Within HSE06 + transition-state theory with a kT/h prefactor, near-interfacial V_O in an amorphous SiO2/InGaZnO4 bilayer, both layers amorphous (6.4 Å into the amorphous InGaZnO4 from interface 1, total charge +1, reaction: H in the O vacancy → the vacancy + H on a nearby anion) (remark: one path at one site in one model; not checked against measurements) is found to have a log10 of the zero-point-energy-corrected forward reaction frequency in Hz (s⁻¹) at 125 °C of -0.7, a log10 of the zero-point-energy-corrected forward reaction frequency in Hz (s⁻¹) at 400 °C of 5.1, a log10(k_reverse [s⁻¹]) at 125 °C, incl. ZPE of 1.9 and a log10(k_reverse [s⁻¹]) at 400 °C, incl. ZPE of 6.7.
Within HISS + transition-state theory with a kT/h prefactor, a Si dangling bond (backed by two Si and one O) near the interface of HfSiO4 on Si(001) (0.6 Å into the Si from interface 2, the lower (001) face of Si against HfSiO4, total charge 0, reaction: Si-H → bare Si + H in a nearby bond) (remark: one path at one site in one model; the same calculation in HSE06 missed its lab check) is found to have a log10 of the zero-point-energy-corrected forward reaction frequency in Hz (s⁻¹) at 125 °C of -24.4 and a log10 of the zero-point-energy-corrected forward reaction frequency in Hz (s⁻¹) at 400 °C of -8.9.
Within HSE06 + transition-state theory with a kT/h prefactor, a Si dangling bond (backed by two C and one N) near the interface of nitrided SiO2 on 4H-SiC(11-20) (0.6 Å into the 4H-SiC from interface 1, total charge 0, reaction: Si-H + HF → Si-F + H2) (remark: one path at one site in one model; an end point may not be fully relaxed; not checked against measurements) is found to have a log10 of the zero-point-energy-corrected forward reaction frequency in Hz (s⁻¹) at 125 °C of -1.6 and a log10 of the zero-point-energy-corrected forward reaction frequency in Hz (s⁻¹) at 400 °C of 4.5.
Within RPBE + transition-state theory with a kT/h prefactor, a Si dangling bond (backed by three Si) near the interface of SiO2 on Si0.75Ge0.25(001) strained to Si (0.8 Å into the Si0.75Ge0.25 from interface 2, total charge 0, reaction: Si-H + HF → Si-F + H2) (remark: one path at one site in one model; not checked against measurements) is found to have a log10 of the zero-point-energy-corrected forward reaction frequency in Hz (s⁻¹) at 125 °C of -2.0, a log10 of the zero-point-energy-corrected forward reaction frequency in Hz (s⁻¹) at 400 °C of 4.3, a log10(k_reverse [s⁻¹]) at 125 °C, incl. ZPE of -7.0 and a log10(k_reverse [s⁻¹]) at 400 °C, incl. ZPE of 1.4.
a regular Al-O bond near the interface of Al2O3 on As-terminated In0.5Ga0.5As(001) (1.0 Å into the amorphous Al2O3 from interface 1, the upper As-terminated (001) face of In0.5Ga0.5As against Al2O3, total charge 0, reaction: Al-O + H2O → Al-OH + H-O) was studied in HISS + transition-state theory with a kT/h prefactor (remark: one path at one site in one model; the bonds that change differ from those named; the reactants have a lower arrangement; not checked against measurements), where its log10 of the zero-point-energy-corrected forward reaction frequency in Hz (s⁻¹) at 125 °C equals 0.7 and its log10 of the zero-point-energy-corrected forward reaction frequency in Hz (s⁻¹) at 400 °C equals 5.9.
a Si dangling bond (backed by two Si and one O) near the interface of SiO2 on Si(001) (model 3) (0.7 Å into the Si from interface 2, total charge 0, reaction: Si-H → bare Si + H in a nearby bond) was studied in HISS + transition-state theory with a kT/h prefactor (remark: one path at one site in one model; the same calculation in HSE06 missed its lab check), where its log10 of the zero-point-energy-corrected forward reaction frequency in Hz (s⁻¹) at 125 °C equals -27.3, its log10 of the zero-point-energy-corrected forward reaction frequency in Hz (s⁻¹) at 400 °C equals -10.7, its log10(k_reverse [s⁻¹]) at 125 °C, incl. ZPE equals 3.1 and its log10(k_reverse [s⁻¹]) at 400 °C, incl. ZPE equals 7.3.
a regular Zn-O bond near the interface of amorphous Al2O3 on amorphous InGaZn4O7 (0.1 Å into the amorphous InGaZn4O7 from interface 2, total charge 0, reaction: Zn-O + H2 → Zn-H + H-O) was studied in r²SCAN+rVV10 + transition-state theory with a kT/h prefactor (remark: one path at one site in one model; not checked against measurements), where its log10 of the zero-point-energy-corrected forward reaction frequency in Hz (s⁻¹) at 125 °C equals 2.0, its log10 of the zero-point-energy-corrected forward reaction frequency in Hz (s⁻¹) at 400 °C equals 6.7, its log10(k_reverse [s⁻¹]) at 125 °C, incl. ZPE equals 2.1 and its log10(k_reverse [s⁻¹]) at 400 °C, incl. ZPE equals 6.7.
Within r²SCAN + transition-state theory with a kT/h prefactor, a regular O atom near the interface of amorphous SiO2 on β-Ga2O3(-201) (0.4 Å into the amorphous SiO2 from interface 2, total charge +1, reaction: O-H → H on another O, sought towards the channel's middle) (remark: one path at one site in one model; not checked against measurements) is found to have a log10 of the zero-point-energy-corrected forward reaction frequency in Hz (s⁻¹) at 125 °C of 6.7 and a log10 of the zero-point-energy-corrected forward reaction frequency in Hz (s⁻¹) at 400 °C of 9.5.
an O vacancy near the interface of m-HfO2(001) on a-SiO2 (2.2 Å into the amorphous SiO2 from interface 1, total charge 0, reaction: Si-Si + H2O → Si-OH + H-Si) was studied in r²SCAN + transition-state theory with a kT/h prefactor (remark: one path at one site in one model; a route with other bond changes is lower; an end point may not be fully relaxed; may include a change elsewhere in the stack; not checked against measurements), where its log10 of the zero-point-energy-corrected forward reaction frequency in Hz (s⁻¹) at 125 °C equals -4.6, its log10 of the zero-point-energy-corrected forward reaction frequency in Hz (s⁻¹) at 400 °C equals 2.8, its log10(k_reverse [s⁻¹]) at 125 °C, incl. ZPE equals -19.3 and its log10(k_reverse [s⁻¹]) at 400 °C, incl. ZPE equals -5.9.
a regular Si-N bond near the interface of Si3N4 on Si(001) (0.5 Å into the Si from interface 1, total charge 0, reaction: Si-N + H2 → Si-H + H-N) was studied in HISS + transition-state theory with a kT/h prefactor (remark: one path at one site in one model; not checked against measurements), where its log10 of the zero-point-energy-corrected forward reaction frequency in Hz (s⁻¹) at 125 °C equals -7.0, its log10 of the zero-point-energy-corrected forward reaction frequency in Hz (s⁻¹) at 400 °C equals 1.4, its log10(k_reverse [s⁻¹]) at 125 °C, incl. ZPE equals -8.6 and its log10(k_reverse [s⁻¹]) at 400 °C, incl. ZPE equals 0.4.
an O vacancy near the interface of amorphous Al2O3 on cubic bixbyite In2O3(001) (2.4 Å into the bixbyite In2O3 from interface 1, total charge +2, reaction: H in the O vacancy + H on a nearby anion → the vacancy + H2) was studied in HSE06 + transition-state theory with a kT/h prefactor (remark: one path at one site in one model; the reactants have a lower arrangement; not checked against measurements), where its log10 of the zero-point-energy-corrected forward reaction frequency in Hz (s⁻¹) at 125 °C equals 5.0 and its log10 of the zero-point-energy-corrected forward reaction frequency in Hz (s⁻¹) at 400 °C equals 8.5.
a germanium dangling bond back-bonded to three oxygen atoms near the interface of GeO2 with Ge(111) (5.9 Å into the amorphous GeO2 from interface 2, total charge 0, reaction: Ge• + H2 → Ge-H + H) was studied in LC-ωPBE + transition-state theory with a kT/h prefactor (remark: one path at one site in one model; not checked against measurements), where its log10 of the zero-point-energy-corrected forward reaction frequency in Hz (s⁻¹) at 125 °C equals 1.2, its log10 of the zero-point-energy-corrected forward reaction frequency in Hz (s⁻¹) at 400 °C equals 6.2, its log10(k_reverse [s⁻¹]) at 125 °C, incl. ZPE equals 10.9 and its log10(k_reverse [s⁻¹]) at 400 °C, incl. ZPE equals 12.0.
a Si dangling bond backed by two Si and one Ge near the SiO2/Si0.5Ge0.5(001) interface, with the Si0.5Ge0.5 strained to Si (0.8 Å into the Si0.5Ge0.5 from interface 2, total charge 0, reaction: Si• + H2O → Si-OH + H) was studied in r²SCAN+rVV10 + transition-state theory with a kT/h prefactor (remark: one path at one site in one model; the released atom ends up bonded, not free; not checked against measurements), where its log10 of the zero-point-energy-corrected forward reaction frequency in Hz (s⁻¹) at 125 °C equals 2.6, its log10 of the zero-point-energy-corrected forward reaction frequency in Hz (s⁻¹) at 400 °C equals 7.1, its log10(k_reverse [s⁻¹]) at 125 °C, incl. ZPE equals -6.3 and its log10(k_reverse [s⁻¹]) at 400 °C, incl. ZPE equals 1.8.
Within HSE06 + transition-state theory with a kT/h prefactor, a Ge dangling bond backed by two Ge atoms and one Si atom near the interface of SiO2 on Si0.25Ge0.75(001) at its own lattice constant (0.5 Å into the Si0.25Ge0.75 from interface 2, total charge +1, reaction: Ge-H + H on an anion → bare Ge + H2) (remark: one path at one site in one model; this method missed its lab check) is found to have a log10 of the zero-point-energy-corrected forward reaction frequency in Hz (s⁻¹) at 125 °C of 6.5, a log10 of the zero-point-energy-corrected forward reaction frequency in Hz (s⁻¹) at 400 °C of 9.4, a log10(k_reverse [s⁻¹]) at 125 °C, incl. ZPE of 8.3 and a log10(k_reverse [s⁻¹]) at 400 °C, incl. ZPE of 10.4.
Si dangling bond with two Si and one O back bonds near the Si(001)/Al2O3 interface (0.6 Å into the Si from interface 1, the upper (001) face of Si against Al2O3, total charge 0, reaction: Si-H → bare Si + H in a nearby bond) was studied in HISS + transition-state theory with a kT/h prefactor (remark: one path at one site in one model; the same calculation in HSE06 missed its lab check), where its log10 of the zero-point-energy-corrected forward reaction frequency in Hz (s⁻¹) at 125 °C equals -26.8, its log10 of the zero-point-energy-corrected forward reaction frequency in Hz (s⁻¹) at 400 °C equals -10.3, its log10(k_reverse [s⁻¹]) at 125 °C, incl. ZPE equals 2.9 and its log10(k_reverse [s⁻¹]) at 400 °C, incl. ZPE equals 7.2.
Within HISS + transition-state theory with a kT/h prefactor, N_2O≡Si dangling bond near the Si(001)/Si2N2O interface (3.5 Å into the amorphous Si2N2O from interface 1, total charge 0, reaction: Si-H + H′2 → Si-H′ + HH′) (remark: one path at one site in one model; not checked against measurements) is found to have a log10 of the zero-point-energy-corrected forward reaction frequency in Hz (s⁻¹) at 125 °C of -14.0, a log10 of the zero-point-energy-corrected forward reaction frequency in Hz (s⁻¹) at 400 °C of -2.8, a log10(k_reverse [s⁻¹]) at 125 °C, incl. ZPE of -21.8 and a log10(k_reverse [s⁻¹]) at 400 °C, incl. ZPE of -7.4.